Compound  System  Theory  Remark  Lattice constant a [Å]  Lattice constant c [Å]
anion-substituted wurtzite Al$_{0.75}$Sc$_{0.25}$N with 4.17 C and 4.17 O atoms per 100 anion sites  relaxed lattice parameters and positions (zero stress), one Al$_{36}$Sc$_{12}$C$_2$N$_{44}$O$_2$ SQS, no configurational averaging  hybrid DFT (HSE06)  not checked against measurements  3.238  4.946
wurtzite AlN with Sr on 12.5% of the cation sites and Ti on 12.5% of the cation sites  stress-free, one quasi-random Al36Sr6Ti6N48 cell  r²SCAN+rVV10  not checked against measurements  3.238  5.121